DFT results

Task: estimate the r²SCAN+SOC result for PdV₅ [C2/m] (remark: doubtful: it includes the strain energy of another functional's geometry).
Answer: formation energy from the elements -0.13 eV/atom

Q: What does hybrid DFT (HSE06) give for Pb2FeBiO6 [C2/m] (remark: not the ground state; doubtful: it includes the strain energy of another functional's geometry)?
A: The formation energy from the elements is -0.93 eV/atom.